Task: estimate the RPBE at r²SCAN's lattice result for a C_O center in zincite (zinc monoxide) (Cs-symmetric defect, net charge 0).
Answer: C–Zn separation averaged over 4 neighbours of the defect's carbon atom (72-site supercell, single-k-point sampling) 1.974 Å